First-principles data

HSE06+D3 gives NaLaMgTeO6 [P21/m] an E_form of -2.38 eV per atom.
r2SCAN predicts that a neutral Sn vacancy in CaSn2O4 [Imma] (Sn-rich) has an E_form of 0.82 eV.
r2SCAN predicts that monoclinic Bi₃LiSi₂O₉ [P2₁/c] has a volume per atom of 14.7 Å³/atom.
r²SCAN+rVV10 predicts that monoclinic La₂O₄ [C2/m] has an elongation of the equilibrium crystal shape of 1.11, an ECS flatness of 1.01, a surface area fraction of the dominant form on the equilibrium crystal shape of 55 %, a Wulff-averaged surface energy of 0.95 J/m^2, a ΔE_f (5 nm particle) of -3.069 eV per atom and a sphericity of the equilibrium crystal shape of 0.862.
r²SCANh predicts that rhombohedral In₂Mg₃Se₆ [R3̄m] has a magnetic moment per atom of 0.00 μB/atom.
r²SCAN+rVV10 gives triclinic Na₆ZnZr₃Si₂O₂₄P₄ [P1] a volume per atom of 12.9 Å³/atom.
r2SCAN predicts that trigonal Pd₂BiTe₃ [P3̄m1] has a shear modulus of 20 GPa and a Young's modulus of 55 GPa.
r2SCAN gives hexagonal ZrHf₃N₄ [P6₃/mmc] a theoretical density of 12.08 g/cm³, a ΔE vs. competing phases of 30 meV/atom, an E_coh of 7.41 eV per atom and a DOS at the Fermi level of 0.21 per eV per atom.